First-principles data

r2SCAN gives Ca6NiSb2 (P-62m, hexagonal) a density of electronic states g(E) within roughly 0.4 eV on either side of the Fermi level of 0.553 states/eV per atom.

OFR2 predicts that Pd5Au2Ag (Pbam, orthorhombic) has a density of electronic states g(E) within roughly 0.4 eV on either side of the Fermi level of 1.113 states/eV per atom.